First-principles data

N2Pa (Fm-3m, #225) / r2SCAN / max. atomic moment 0.34 μB / μ0M 0.21 T / abs(P(EF)) 2 % / min(E_non-FM) − EFM 4 meV per magnetic atom
Au4La2O2Ti (I4/mmm, #139) / r2SCAN / atomic volume 18.0 Å3/atom
Zn7FeScO10 (R3m), start: HSE06 / DFT (HSE06) / HSE06 band gap before the G0W0 quasiparticle correction 2.82 eV
W4Tc (I4/m), (100) surface / r2SCAN / surface energy γ 3.61 J m⁻²
CoGeNi4Te2 (R-3m, #166) / r2SCAN / density ρ 8.56 g/cm³ / energy relative to competing phases 80 meV/atom / cohesive energy Ec 4.11 eV/atom / DOS at EF 0.52 per eV per atom
Al2MnSn (P1, #1) / r2SCAN / theoretical bandgap 0.00 eV
ordered Cs2Te0.25Se0.75 (Pm, #6) / HSE06 / theoretical bandgap 2.68 eV
Hf5Ti2B2 (P21) / r2SCAN / density ρ 10.82 g/cm³ / energy relative to competing phases 80 meV/atom / cohesive energy Ec 6.27 eV/atom / DOS at EF 0.63 per eV per atom
brownmillerite Fe2O5Sr2 (Pbcm, #57) / r²SCAN+U / energy gain of the lowest magnetic state found (collinear or noncollinear) over the trial's own order 0.0 meV per magnetic atom / frozen-geometry noncollinear (NCL) energy gain 0.0 meV per magnetic atom / noncollinear (NCL) energy gain ΔE vs. the lowest collinear (CL) state 0.0 meV per magnetic atom / E(lowest coplanar or collinear) − E(noncoplanar) 0.0 meV per magnetic atom / EFM − E_min (minimum over collinear and non-collinear orders) 238 meV per magnetic atom / magnetisation with non-collinear order allowed 0.00 T
stannite copper zinc silicon sulfide / HSE06 / formation enthalpy -0.70 eV/atom
F9K7Mg3Nb2O12Ru2 (P4/nmm, #129) / r2SCAN / density ρ 4.19 g/cm³ / energy relative to competing phases 15 meV/atom / cohesive energy Ec 4.96 eV/atom
MnCo8 (I4/mmm) / r2SCAN / atomic volume 11.2 Å3/atom
As3Au5Fe2 (I4/mmm, #139) / r²SCAN+rVV10 / max. atomic moment 2.71 μB / μ0M 0.00 T / abs(P(EF)) 0.00 % / min(E_non-FM) − EFM -174 meV per magnetic atom
BaCuFeO3 (Ima2) / r²SCAN+U / max. atomic moment 3.66 μB / μ0M 0.00 T / min(E_non-FM) − EFM -199 meV per magnetic atom
β-Nb2N (P-31m) / r2SCAN / density ρ 8.21 g/cm³ / energy relative to competing phases -149 meV/atom / cohesive energy Ec 6.94 eV/atom / DOS at EF 0.37 per eV per atom [experiment: Nb2N (phase not stated): density = 8.08 g/cm³]
copper indium diselenide (CuInSe2) (P3m1, #156) / r²SCAN+rVV10 / formation enthalpy -0.45 eV/atom [experiment: CuInSe2 (I-42d): formation enthalpy = -200 kJ/mol]